{"formula": "L12 FePd3", "sg": "No. 221", "case": "Y_Pd, on 1 of 24 sublattice sites", "xc": "DFT-PBEsol", "density of states within about 0.4 eV of the Fermi energy [states/eV per atom]": 0.980, "near-EF spin polarization [%]": -55.36, "largest local spin magnetic moment μ_spin [Bohr magnetons]": 3.296}